Calculations on trigonal Li₂AgCl₃ (P3̄m1, No. 164) with DFT-r2SCAN yield a calculated density of 3.43 g/cc, a signed distance to the hull of all other phases (positive above) of 15 meV atom⁻¹ and an atomisation energy per atom of 3.22 eV per atom.
Calculations on orthorhombic NbBeB (Pmma, No. 51) with DFT-r2SCAN yield a calculated density of 6.17 g/cc, a signed distance to the hull of all other phases (positive above) of 94 meV atom⁻¹, an atomisation energy per atom of 6.10 eV per atom and an electronic DOS g(EF) of 0.12 per eV per atom.
Calculations on Ag2Te3 (Fdd2) with r²SCAN+rVV10 yield a calculated density of 6.66 g/cc, a signed distance to the hull of all other phases (positive above) of 70 meV atom⁻¹ and an atomisation energy per atom of 2.75 eV per atom.
Calculations on hexagonal SrHg₂ (P6/mmm, No. 191) with DFT-r2SCAN yield a calculated density of 9.45 g/cc, a signed distance to the hull of all other phases (positive above) of -45 meV atom⁻¹, an atomisation energy per atom of 1.47 eV per atom and an electronic DOS g(EF) of 0.54 per eV per atom.
With r²SCAN+rVV10, we obtain for Cs3AuO (R-3) a calculated density of 5.51 g/cc and an atomisation energy per atom of 2.62 eV per atom.
With r²SCAN+rVV10, we obtain for Th5IrTe4 (C2/m) a calculated density of 10.06 g/cc, an atomisation energy per atom of 6.18 eV per atom and an electronic DOS g(EF) of 0.80 per eV per atom.
Calculations on monoclinic Ge₅Te₄I₂ (Cm, No. 8) with optB88-vdW yield a calculated density of 5.56 g/cc.
With DFT-r2SCAN, we obtain for CdClF (P4/nmm) a calculated density of 5.36 g/cc, a signed distance to the hull of all other phases (positive above) of 76 meV atom⁻¹ and an atomisation energy per atom of 2.94 eV per atom.
With DFT-r2SCAN, we obtain for monoclinic ScRh₃B₂ (C2/c, No. 15) a calculated density of 8.33 g/cc, a signed distance to the hull of all other phases (positive above) of 7 meV atom⁻¹, an atomisation energy per atom of 6.18 eV per atom and an electronic DOS g(EF) of 0.34 per eV per atom.
Calculations on rhombohedral PdPtTe₂ (R3m, No. 160) with r²SCAN+rVV10 yield a calculated density of 10.14 g/cc, a signed distance to the hull of all other phases (positive above) of 77 meV atom⁻¹, an atomisation energy per atom of 4.22 eV per atom and an electronic DOS g(EF) of 0.46 per eV per atom.
Calculations on orthorhombic ThO(CN₂) (Cmcm, No. 63) with DFT-r2SCAN yield a calculated density of 7.32 g/cc and an atomisation energy per atom of 6.89 eV per atom.
Calculations on tetragonal LiBeP (P4/nmm, No. 129) with DFT-r2SCAN yield a calculated density of 1.99 g/cc, a signed distance to the hull of all other phases (positive above) of -127 meV atom⁻¹ and an atomisation energy per atom of 3.59 eV per atom. As measured, it has a density of 1.98 g/cm³ (anti-PbFCl type).
Calculations on orthorhombic Sr₂Pr₅Pt₇ (Pnma, No. 62) with r²SCAN+rVV10 yield a calculated density of 10.79 g/cc, a signed distance to the hull of all other phases (positive above) of 11 meV atom⁻¹ and an electronic DOS g(EF) of 0.53 per eV per atom.
With DFT-r2SCAN, we obtain for orthorhombic NbVB₄ (Immm, No. 71) a calculated density of 6.01 g/cc, a signed distance to the hull of all other phases (positive above) of 33 meV atom⁻¹, an atomisation energy per atom of 6.71 eV per atom and an electronic DOS g(EF) of 0.29 per eV per atom.
Calculations on rhombohedral La₂SnPo (R3̄m, No. 166) (spin-unpolarized) with DFT-r2SCAN yield a calculated density of 6.82 g/cc, an atomisation energy per atom of 4.61 eV per atom and an electronic DOS g(EF) of 0.107 per eV per atom.
Calculations on cubic HfSn (P2₁3, No. 198) with DFT-r2SCAN yield a calculated density of 10.99 g/cc, an atomisation energy per atom of 5.11 eV per atom and an electronic DOS g(EF) of 0.862 per eV per atom.